Simulation summary

compound  system  theory  remark  Hf 4f7/2 CLS relative to the substrate component [eV]
HfO<sub>2</sub>(-111) (monoclinic, hydroxylated, 2.3 terminal OH nm⁻² + 2.3 bridging OH nm⁻²)  surface Hf atom (bonded to 7 O, and to F of the adsorbate; 1.9 Å below the adsorbate-free surface's top heavy atom) beside intact adsorbed MoF6, coverage 0.76 per nm²  PBEsol ΔSCF on r2SCAN+rVV10 geometries  its lab check passed, but had no case like this; partly dissociated, with a bond stretched by over 18%; less sure for a transition metal in a compound  0.38